Simulation summary

manganese(III) fluoride (MnF₃) in No. 15, for T = 300 K / r2SCAN+U / intragrain lattice thermal conductivity along a for a grain size of 100 nm: 4.0 W/m-K / lattice thermal conductivity κ_L of an individual 100 nm crystallite along the b axis: 2.9 W/m-K / lattice thermal conductivity κ_L of an individual 100 nm crystallite along the c axis: 4.4 W/m-K
MgFeCrO4 in P4122, at 600 K / r2SCAN+U / intragrain lattice thermal conductivity along a for a grain size of 100 nm: 6.4 W/m-K / lattice thermal conductivity κ_L of an individual 100 nm crystallite along the b axis: 6.4 W/m-K / lattice thermal conductivity κ_L of an individual 100 nm crystallite along the c axis: 7.0 W/m-K
Sn₂HgMgP₄ in No. 82, for T = 300 K / r2SCAN+rVV10 / intragrain lattice thermal conductivity along a for a grain size of 100 nm: 2.4 W/m-K / lattice thermal conductivity κ_L of an individual 100 nm crystallite along the b axis: 2.4 W/m-K / lattice thermal conductivity κ_L of an individual 100 nm crystallite along the c axis: 1.6 W/m-K
TiMg₄N₄ in No. 2, for T = 600 K / DFT-r2SCAN / intragrain lattice thermal conductivity along a for a grain size of 100 nm: 4.9 W/m-K / lattice thermal conductivity κ_L of an individual 100 nm crystallite along the b axis: 5.1 W/m-K / lattice thermal conductivity κ_L of an individual 100 nm crystallite along the c axis: 4.7 W/m-K
VMgO₂ in No. 166, for T = 600 K / r2SCAN+U / intragrain lattice thermal conductivity along a for a grain size of 100 nm: 10 W/m-K / lattice thermal conductivity κ_L of an individual 100 nm crystallite along the b axis: 10 W/m-K / lattice thermal conductivity κ_L of an individual 100 nm crystallite along the c axis: 8.9 W/m-K
CdK₄As₂ in No. 166, for T = 300 K / r2SCAN+rVV10 / intragrain lattice thermal conductivity along a for a grain size of 100 nm: 1.0 W/m-K / lattice thermal conductivity κ_L of an individual 100 nm crystallite along the b axis: 1.0 W/m-K / lattice thermal conductivity κ_L of an individual 100 nm crystallite along the c axis: 0.83 W/m-K
Ta₂MgS₄ in No. 44, for T = 300 K / DFT-r2SCAN / intragrain lattice thermal conductivity along a for a grain size of 100 nm: 12 W/m-K / lattice thermal conductivity κ_L of an individual 100 nm crystallite along the b axis: 2.9 W/m-K / lattice thermal conductivity κ_L of an individual 100 nm crystallite along the c axis: 10 W/m-K
CoFeO(PO4) in Pnma, at 300 K / r2SCAN+U / intragrain lattice thermal conductivity along a for a grain size of 100 nm: 2.2 W/m-K / lattice thermal conductivity κ_L of an individual 100 nm crystallite along the b axis: 3.7 W/m-K / lattice thermal conductivity κ_L of an individual 100 nm crystallite along the c axis: 2.3 W/m-K
Mn₃Sr₄O₁₀ in No. 64, for T = 300 K / r2SCAN+U / intragrain lattice thermal conductivity along a for a grain size of 100 nm: 2.3 W/m-K / lattice thermal conductivity κ_L of an individual 100 nm crystallite along the b axis: 1.2 W/m-K / lattice thermal conductivity κ_L of an individual 100 nm crystallite along the c axis: 1.8 W/m-K
Sc₃BiS₆ in No. 11, for T = 600 K / DFT-r2SCAN / intragrain lattice thermal conductivity along a for a grain size of 100 nm: 0.65 W/m-K / lattice thermal conductivity κ_L of an individual 100 nm crystallite along the b axis: 1.3 W/m-K / lattice thermal conductivity κ_L of an individual 100 nm crystallite along the c axis: 0.91 W/m-K
aluminum selenide (Al₂Se₃) in No. 9, for T = 300 K / r2SCAN+rVV10 / intragrain lattice thermal conductivity along a for a grain size of 100 nm: 4.0 W/m-K / lattice thermal conductivity κ_L of an individual 100 nm crystallite along the b axis: 3.3 W/m-K / lattice thermal conductivity κ_L of an individual 100 nm crystallite along the c axis: 4.5 W/m-K
defect chalcopyrite zinc thiogallate, for T = 300 K / DFT-r2SCAN / intragrain lattice thermal conductivity along a for a grain size of 100 nm: 5.4 W/m-K / lattice thermal conductivity κ_L of an individual 100 nm crystallite along the b axis: 5.4 W/m-K / lattice thermal conductivity κ_L of an individual 100 nm crystallite along the c axis: 7.2 W/m-K
Sn₂Fe₁₀NiBa₂O₂₂ in No. 164, for T = 300 K / r2SCAN+U / intragrain lattice thermal conductivity along a for a grain size of 100 nm: 3.6 W/m-K / lattice thermal conductivity κ_L of an individual 100 nm crystallite along the b axis: 3.6 W/m-K / lattice thermal conductivity κ_L of an individual 100 nm crystallite along the c axis: 1.9 W/m-K
KGdW2O8 in C2/c, at 300 K / DFT-r2SCAN / intragrain lattice thermal conductivity along a for a grain size of 100 nm: 1.9 W/m-K / lattice thermal conductivity κ_L of an individual 100 nm crystallite along the b axis: 1.5 W/m-K / lattice thermal conductivity κ_L of an individual 100 nm crystallite along the c axis: 2.6 W/m-K
CuYCaTeS₂ in No. 63, for T = 600 K / DFT-r2SCAN / intragrain lattice thermal conductivity along a for a grain size of 100 nm: 1.6 W/m-K / lattice thermal conductivity κ_L of an individual 100 nm crystallite along the b axis: 0.67 W/m-K / lattice thermal conductivity κ_L of an individual 100 nm crystallite along the c axis: 1.4 W/m-K
Al₂Mg₂BaN₄ in No. 8, for T = 300 K / DFT-r2SCAN / intragrain lattice thermal conductivity along a for a grain size of 100 nm: 5.2 W/m-K / lattice thermal conductivity κ_L of an individual 100 nm crystallite along the b axis: 11 W/m-K / lattice thermal conductivity κ_L of an individual 100 nm crystallite along the c axis: 4.9 W/m-K